Simulation summary

compound  symmetry  case  method  result
ScPb$_3$ intermetallic  Pm-3m  (221) face  r2SCAN  surface energy γ 0.30 J m⁻²
MgO$_4$Se  Cmcm  -  HSE06  calculated band gap 5.48 eV
hafnium tantalum vanadium silicide (HfTa$_3$V$_6$Si$_2$)  P3m1  -  PBEsol  elastic shear modulus 66 GPa; Young modulus 178 GPa
Ag9GaTe3Se3  P213  temperature: 300  Boltzmann equation in PET-MAD, on a structure that the potential relaxed and DFT didn't  mode-averaged relative phonon linewidth ⟨Γ/ω⟩ (MLFF + BTE, 300 K) 35.75 %